Calculated properties

Rb$_{3}$Na$_{2}$AuSb$_{2}$ in R$\bar{3}$m, (11$\bar{2}$0) face, 11.5 Å thick film / r²SCAN / surface energy γ: 0.34 J m-2
Ga$_{7}$Al$_{3}$ in C2/m, (100) face, 7.4 Å thick film / PBEsol / surface energy γ: 0.81 J m-2
Mg6S5Se in C2/m, (010) surface, 5.5 Å film / PBEsol / surface energy γ: 1.20 J m-2
RhPt2Al4 in R-3m, (0001) surface, 13.7 Å film / PBEsol / surface energy γ: 1.55 J m-2